Simulation summary

In₄As₃PS₈Se₈ (space group C2, monoclinic) by DFT-PBEsol -> hole effective mass (harmonic mean over directions) 0.720 m₀, excess enthalpy over a mechanical mixture of C2 InPS₂Se₂ and C2 InAsS₂Se₂ 0.321 meV atom⁻¹